{"formula": "the reaction Ru(cymene)(tmm)(g) + 4 CH3CH2OH(g) → Ru(s) + 4 CH3CHO(g) + 7 C2H4(g)", "case": "cymene: p-cymene, tmm: trimethylenemethane", "xc": "RPBE//rev-vdW-DF2", "remark": "this method missed its lab check, putting depositions too far uphill", "electronic contribution to the reaction energy [eV]": 3.69, "Gibbs free energy change at 200 °C for gaseous reactants and products each at 1 bar [eV]": -2.00, "Gibbs free energy change at 300 °C for gaseous reactants and products each at 1 bar [eV]": -3.02, "Gibbs free energy change at 400 °C for gaseous reactants and products each at 1 bar [eV]": -4.03}
{"formula": "clean β-Ga₂O₃(010) surface", "case": "C atom (in C2H5S; bonded to 2 H, C and S) of reacted EtSH (split into C2H5S (on Ga) and H (on O)), coverage 0.73 per nm²", "xc": "PBEsol ΔSCF on r2SCAN+rVV10 geometries", "remark": "not checked against measurements; the surface is metastable, as it has a lower form; other products may be lower", "core-level C 1s binding-energy shift (relative to C bonded to 2 H, C and S in gaseous EtSH) [eV]": -0.61}
{"formula": "chlorinated monoclinic HfO2(-111), with 2.3 terminal Cl and 6.9 bridging Cl per nm²", "case": "one impact of a neutral 25 eV Ar atom, incident along the normal, on a line that passes 0.48 Å from Cl 1.1 Å above the top and 1.72 Å from Hf 0.6 Å below the top, slab at 0 K", "xc": "r2SCAN molecular dynamics", "remark": "not checked against measurements; one trajectory, not a mean", "number of ruptured substrate bonds in the final configuration": 0.00}
{"formula": "gas-phase reaction Rh(EtCp)(cod) → Rh(cod) + EtCp", "case": "cod: 1,5-cyclooctadiene", "xc": "a collision-limit estimate on PBE0-D3(BJ)", "remark": "not checked against measurements", "log10 of an upper bound on the high-pressure rate constant in s⁻¹ at 200 °C": -20.3, "log10 of an upper bound on the high-pressure rate constant in s⁻¹ at 300 °C": -13.0, "log10 of an upper bound on the high-pressure rate constant in s⁻¹ at 400 °C": -7.9}
{"formula": "gaseous CoMe(CO)2", "case": "name: dicarbonyl(methyl)cobalt", "xc": "ωB97M-V//ωB97X-D3(BJ)", "remark": "a ground state's spin is unsure; spin-contaminated", "E(cation, optimized) − E(cation, neutral geometry) [eV]": -0.70}
{"formula": "rock salt-type AlN:Zn,Ta (4.17% Zn, 2.08% Ta, relative to all cations)", "case": "stress-free, one quasi-random Al45Zn2TaN48 cell", "xc": "DFT-LDA", "remark": "the same calculation in r2SCAN+rVV10 missed its lab check", "relative energy with respect to the wurtzite phase [meV per formula unit]": 208.2}
{"formula": "amorphous TiO2 with 4.1 OH per nm²", "case": "reaction O-H* + Ru(EtCp)2 → O-Ru(EtCp)* + EtCpH (Ru(EtCp)2 = bis(ethylcyclopentadienyl)ruthenium) at a full inhibitor layer of aniline (bound by aniline + OH* → C6H6N* + H2O; 2.7 per nm²), less one molecule per cell,, 1.46 nm² cell", "xc": "r2SCAN+rVV10", "remark": "an unconfirmed saddle; one patch of a glass that a learned potential made", "interatomic distance between the reacting hydrogen and carbon atoms at the transition state [Å]": 1.50, "interatomic distance between the reacting ruthenium and oxygen atoms at the transition state [Å]": 2.16, "interatomic distance between the reacting oxygen and hydrogen atoms at the transition state [Å]": 1.15, "smallest of 5 reacting Ru–C interatomic distances at the saddle point [Å]": 2.32, "TS Ru–C distance (reacting, longest of 5) [Å]": 3.91}
{"formula": "amorphous InGaZnO_x (In/Ga/Zn molar ratio 2/1/2)", "case": "In atom (bonded to 5 O; to 6 O without the defect; 2.37 Å from the defect) at an O vacancy (charge +2; the missing O was bonded to 2 In, 1 Ga and 1 Zn; nearest metals Zn at 1.9 Å, Ga at 2.0 Å, In at 2.4 Å, In at 2.6 Å and Ga at 3.3 Å)", "xc": "r2SCAN meta-GGA", "remark": "such values missed their lab check, which had only other elements; a learned potential made the glass", "¹¹⁵In quadrupole coupling C_Q (eQV_zz/h) [MHz]": 309, "EFG asymmetry parameter η": 0.11}
{"formula": "FeB-type HfSi", "xc": "optB88-vdW//rev-vdW-DF2", "harmonic formation enthalpy at 298 K [eV per atom]": -0.726}
{"formula": "an isolated pair of neutral F and I atoms", "case": "lowest electronic state found, head-on collision, by centre-of-mass energy", "xc": "scalar-relativistic PBE0", "remark": "not checked against measurements", "minimum internuclear distance at a collision energy of 1000 eV [Å]": 0.4888, "minimum internuclear distance at a collision energy of 3000 eV [Å]": 0.3216}
{"formula": "the reaction SiClF* → SiCl* + F* on Si-terminated C49-TiSi2(021) (axes a < c < b)", "xc": "RPBE//rev-vdW-DF2", "remark": "not checked against measurements", "reaction energy for separately adsorbed reactants and products [eV]": -0.09}
{"formula": "a-SiO₂ (4.1 OH/nm²)", "case": "etch step (*O)2SiF2 + NH3(g) → (*O)SiF2(NH2) + *OH (NH3 breaking the Si-O back bond; once the site has reacted with 1 HF), at the Si that starts bonded to F at 1.57, F at 1.58, O at 1.59 and O at 1.61 Å, whose 1.59 Å bond breaks, 1.45 nm² cell", "xc": "HSE06-D3(BJ)//r2SCAN+rVV10", "remark": "one patch of a glass that a learned potential made; one site of one small amorphous model; other bonds change too; the saddle covers only part of the step; the surface is metastable, as it has a lower form", "calculated thin-slab band gap including surface states at the transition state [eV]": 6.46}
{"formula": "an adatom of K on free-standing monolayer GaS", "xc": "HSE06 hybrid DFT", "remark": "such sites, shapes and spins missed their lab check", "vertical height of K above the outermost atomic layer of the monolayer, charge state 0 [Å]": 2.42, "Bader charge of the K atom in charge state 0 [e]": 0.90, "net spin magnetic moment (q = -1) [μB]": 0.0, "d_min(K–S) in charge state -1 [Å]": 2.98, "vertical height of K above the outermost atomic layer of the monolayer, charge state -1 [Å]": 2.18, "Bader charge of the K atom in charge state -1 [e]": 0.88}
{"formula": "AlN (101̄0) facet with one Al–NH₂ bond per top Al and one N–H bond per top N", "case": "reaction N-H* + BCl3 → N-BCl2* + HCl (first ligand exchange), 0.93 nm² cell", "xc": "RPBE//r2SCAN+rVV10", "remark": "r2SCAN+rVV10 missed its lab check on barriers; a lower path may exist", "Ea (from the adsorbed state) [eV]": 0.23, "transition-state energy relative to the separated reactants [eV]": -0.13, "reverse barrier (from an intermediate) [eV]": 0.24, "maximum rise in energy from any state to a later one on the full reaction and desorption profile [eV]": 0.46}
{"formula": "transition state in the aqueous cleavage of the Si-C bond of Si(OH)2F-CH3 (a cluster model of a low-k organosilicate) by HF2⁻", "case": "3 further explicit waters, etchant at 1 mol/L, direct path with no adduct; at this point: Si-F forms, Si-C breaks and H transfer", "xc": "B3LYP-D4/C-PCM", "Si–C_LG distance (LG: leaving group) [Å]": 2.068, "absolute value of the imaginary frequency [cm^-1]": 1010, "forming Si–F bond distance [Å]": 1.701, "angle between the forming bond and the leaving-group bond [°]": 85}
{"formula": "Ni_6 cluster on TiN(111) with NH at 100% of the next-layer N sites", "case": "lowest heaped or upright form", "xc": "r2SCAN+rVV10", "remark": "an idealized termination", "shortest Ni-Ni distance in the cluster [Å]": 2.20, "shortest adsorbate–H(surface) distance [Å]": 1.87, "Q_Bader of the cluster [e]": 1.62, "total Hirshfeld spin moment of the cluster [μB]": 4.4, "E_adh (vs. isolated cluster at its as-adsorbed geometry, positive if bound) [eV]": 7.42}
{"formula": "amorphous In-Ga-Zn oxide (In:Ga:Zn = 5:1:6)", "case": "O atom (bonded to 4 Zn; 3.38 Å from the defect) at interstitial H (charge -1; as a hydroxyl; nearest metals Zn at 2.4 Å, Ga at 2.5 Å, Zn at 2.6 Å, In at 2.8 Å and In at 3.0 Å)", "xc": "r2SCAN meta-GGA", "remark": "such values missed their lab check; a learned potential made the glass; it may ionize in a larger cell; metals trap two of the electrons, and in HSE06 such forms are almost never as stable as charge +1", "¹⁷O C_Q [MHz]": -1.76, "EFG asymmetry parameter η": 0.88}
{"formula": "4H-SiC", "case": "v_C–Ti_Si center, 4H polytype, charge +1, spin 1/2, on the hexagonal site of C and the quasi-cubic site of Si, about Cs symmetry, nucleus: Si with 3 C at 1.85 to 1.88 Å, 3.0 Å from the atom with the most spin, mean of 2 alike", "xc": "DD-PBE0 on HSE06 geometries", "remark": "the isotropic part lacks core polarization", "²⁹Si Fermi contact term [MHz]": -20.9, "b(²⁹Si) (A∥ = a + 2b) [MHz]": -6.31}
{"formula": "InGaZnO₄ in the amorphous state", "case": "O atom (bonded to 1 In, 1 Ga and 2 Zn; 2.98 Å from the defect) at interstitial H (charge +1; as a hydroxyl; nearest metals Ga at 2.4 Å, Zn at 2.5 Å, Zn at 2.7 Å, Zn at 2.8 Å and Ga at 2.9 Å)", "xc": "r2SCAN meta-GGA", "remark": "not checked against measurements; a learned potential made the glass; includes a lasting rearrangement of the glass; without the cell's charged background, about 0.2 eV higher per unit of positive charge; with the core hole its sign may differ", "initial-state ΔBE(O 1s) vs. the O mean in the defect-free film [eV]": 0.44, "ΔEB(O 1s, initial state) with respect to the same site in the defect-free cell [eV]": -0.23}
{"formula": "In-Zn-O in the amorphous phase (In:Zn at. ratio 5:1)", "case": "O atom (bonded to 3 In and 1 Zn; 2.68 Å from the defect) at an O vacancy holding two H (charge 0; as two H on metals; the missing O was bonded to 4 In and 1 Zn; nearest metals Zn at 1.7 Å, In at 2.4 Å, In at 2.6 Å, In at 2.7 Å and In at 2.7 Å)", "xc": "r2SCAN meta-GGA", "remark": "such values missed their lab check; a learned potential made the glass", "¹⁷O C_Q [MHz]": 1.79, "EFG asymmetry parameter η": 0.37}
{"formula": "the gas-phase dissociation Ir(CO)(CNMe) → Ir(CNMe) + CO", "case": "CNMe: methyl isocyanide", "xc": "r2SCAN-D4//ωB97X-D3(BJ)", "remark": "not checked against measurements", "dissociation energy at 0 K [eV]": 2.54}
{"formula": "NiSi(010) (bare, space group Pnma, shortest axis b)", "case": "reaction BuSH → C4H9S* + H* (by C-H scission; BuSH = butanethiol), 1.13 nm² cell, gas at 10 Pa", "xc": "transition-state theory on rev-vdW-DF2//r2SCAN+rVV10", "remark": "this method missed its lab check on sticking probabilities; assumes that the H is carried off; the slab has a lower form; with estimated vibrations", "log10 of the net rate per site in s⁻¹ at 150 °C, ignoring competing reactions": 0.7, "log10 of the net rate per site in s⁻¹ at 250 °C, ignoring competing reactions": 0.5, "log10 of the net rate per site in s⁻¹ at 350 °C, ignoring competing reactions": 0.3, "log10 of the net rate per site in s⁻¹ at 450 °C, ignoring competing reactions": 0.2}
{"formula": "gaseous Ga(SMe)3", "case": "name: tris(methanethiolato)gallium", "xc": "binary-encounter-Bethe (BEB) theory on Hartree-Fock orbitals with an ωB97M-V threshold", "remark": "not checked against measurements", "ionization rate constant Kiz for Maxwellian electrons at Te = 2 eV [m³/s]": 9.3e-16, "ionization rate constant Kiz for Maxwellian electrons at Te = 3 eV [m³/s]": 6.5e-15, "ionization rate constant Kiz for Maxwellian electrons at Te = 5 eV [m³/s]": 3.7e-14, "ionization rate constant Kiz for Maxwellian electrons at Te = 10 eV [m³/s]": 1.7e-13}
{"formula": "CaF2-type CoSi₂", "case": "Pt–vacancy pair moving on the Co sublattice, path: the lowest for long-range travel", "xc": "DFT (PBEsol)", "remark": "a rival form or path lies close; not checked against measurements", "lowest principal value of the elastic dipole difference, saddle point minus orientation-averaged ground state (positive = expansive) [eV]": 4.7, "intermediate principal value of the saddle-point elastic dipole tensor relative to the orientation-averaged ground state (positive = expansive) [eV]": 6.5, "highest principal value of the activation elastic dipole tensor (saddle point minus orientation-averaged ground state, positive for expansion) [eV]": 11.4}
{"formula": "gas-phase ligand exchange between TaBr₅ and Al(CH₃)₃ to form Ta(CH₃)Br₄ and Al(CH₃)₂Br", "xc": "r2SCAN-D4//ωB97X-D3(BJ)", "remark": "not checked against measurements", "ΔH of reaction at 298 K [kJ mol⁻¹]": -39.3}
{"formula": "amorphous InGaZnO_x (In/Ga/Zn molar ratio 4/2/3)", "case": "O atom (neighbours Zn at 2.00 Å (which has 4 O), Zn at 2.04 Å (4 O), Zn at 2.05 Å (4 O), In at 2.11 Å (4 O)), defect-free, quenched sample 4, 1 eV broadening, energy scale calibrated to ZnO's measured peak", "xc": "r2SCAN with a full core hole", "remark": "such values missed their lab check; a learned potential made the glass", "oxygen K-edge photoabsorption onset (defined by σ reaching 0.25 Mb) [eV]": 531.55, "centroid energy of the O K-edge absorption spectrum between 528 and 548 eV [eV]": 538.24, "location of the 1st of 2 maxima in the O K-edge absorption cross-section [eV]": 532.8, "O K-edge photoabsorption peak location (no. 2 of 2) [eV]": 537.8}
{"formula": "N on O's site in amorphous In-Ga-Zn oxide (In:Ga:Zn = 10:1:1)", "case": "at an O site originally bonded to In at 2.01 Å, In at 2.12 Å, In at 2.14 Å", "xc": "HSE06 hybrid DFT", "remark": "a learned potential made the glass; not checked against measurements, and a related check on crystals missed; a single hole may be bound too weakly; one site in one model", "Ec − ε(1+/0) [eV]": 0.50, "Ec − ε(0/1−) [eV]": 0.32, "ε(1+/0) − Ev [eV]": 1.57, "ε(0/1−) − Ev [eV]": 1.76}
{"formula": "gaseous SnH2Me2⁺", "case": "doublet, cation of: dihydridodimethyltin", "xc": "ωB97X-D3(BJ)", "zero-point energy [eV]": 2.272}
{"formula": "reaction NH₂OH + GeH₂(GeH₃)₂ → GeH₂(GeH₃)(ONH₂) + GeH₄ in aqueous solution", "case": "undissociated molecules at 1 mol/L in pure water, no explicit solvent", "xc": "ωB97M-V/C-PCM//B3LYP-D4", "remark": "checked against only a few measurements", "ΔrG(25 °C) [kJ mol⁻¹]": 16.4}
{"formula": "adlayer of TiCp on Si-terminated TiSi(210) (axes b < c < a)", "case": "0.97 nm² cell", "xc": "optB88-vdW//rev-vdW-DF2", "remark": "not checked against measurements; the program warned about an electronic state", "mean formation energy per adsorbate at 3.1 per nm², against Ti(s), CH₄(g) and H₂(g) [eV]": 4.13}
{"formula": "amorphous InGaZnO_x (In/Ga/Zn molar ratio 1/3/2)", "case": "Zn atom (bonded to 5 O at 1.95 to 2.21 Å), defect-free, quenched sample 2", "xc": "HSE06 on r2SCAN geometries", "remark": "such values missed their lab check; a learned potential made the glass", "QCC C_Q for Zn-67 [MHz]": -30.7}
{"formula": "reaction NH₃* + F* → NH₂* + HF* on Al-terminated Al₃Ti(110)", "xc": "RPBE//rev-vdW-DF2", "remark": "not checked against measurements", "reaction energy for separately adsorbed reactants and products [eV]": 0.93}